Within RPBE, Si dangling bond back-bonded to two N and one O near the Si$_{4}$O$_{5}$N$_{2}$/Si(001) interface (4.1 Å into the amorphous Si4O5N2 from interface 1, total charge 0, reaction: Si-H + HCl → Si-Cl + H2) (remark: one path at one site in one model; not checked against measurements) is found to have a reactant-state energy measured from the neutral passivated site and a gas-phase HCl molecule at infinite separation of 1.31 eV, an E(TS) w.r.t. isolated passivated site (q = 0) + gas-phase HCl of 1.92 eV, an energy of the final state with respect to the neutral passivated site alone and a free HCl molecule of 1.11 eV and a reaction energy from isolated reactants to isolated products of 1.01 eV.